Calculated properties

transition-state theory on r2SCAN+rVV10 predicts that the reaction O-H* + TaCl5 → O-TaCl4* + HCl on model SiOCH: methylated a-SiO2, 2.8 Si-CH3 nm⁻², 1.4 OH nm⁻² (at a gas pressure of 10 Pa, in a 1.45 nm² simulation cell) (remark: this method missed its lab check on sticking probabilities; one patch of a glass that a learned potential made; the slab may have a lower form) has an Arrhenius activation energy of the reaction from the adsorbed state at 250 °C of 0.50 eV, a log10 of the pre-exponential factor for the reaction from the adsorbed state in s⁻¹ at 250 °C of 12.7, a log10 of the rate constant from the adsorbed state in s⁻¹ at 250 °C of 7.9, a log10 of the reverse rate constant in s⁻¹ at 250 °C of 9.7 and a lg of the reactive collision probability at the surface at 250 °C of -1.3.